First-principles data

Task: estimate the PET-MAD-S 1.6 (machine-learned potential) result for HfZrSi2O8 in I-4m2, No. 119 (+2.4% axial strain along [100] at fixed cross-section).
Answer: energy relative to the unstrained cell 7.529 meV/atom and uniaxial stress, positive in tension 8.851 GPa